Computed values

| Crystal | Space group | Case | Theory | a-axis length [angstrom] | Unit-cell edge length b [angstrom] | c-axis length [angstrom] | D_calc [g/cm3] | Average nearest-neighbor distance [angstrom] | Minimum distance from Ta to its nearest neighbors [angstrom] |
|---|---|---|---|---|---|---|---|---|---|
| TaNbW2Mo2 | Amm2 | +2% uniaxial strain along [010] | PBEsol | 3.165 | 4.609 | 13.35 | 14.21 | 2.699 | 2.756 |